With DD-PBE0 on HSE06 geometries, we obtain for a silicon vacancy (Va(Si)) in diamond cubic silicon (charge +1, spin 1/2, about D2d symmetry, nucleus: Si with 4 Si at 2.35 to 2.37 Å, 5.96 Å from the atom with the most spin, mean of 8 alike) (remark: the ground state is unsure; may not be the lowest state of this charge; not fully relaxed; not the lowest state that a search found) an atomic spin population (Voronoi partitioning) of 0.007 electrons.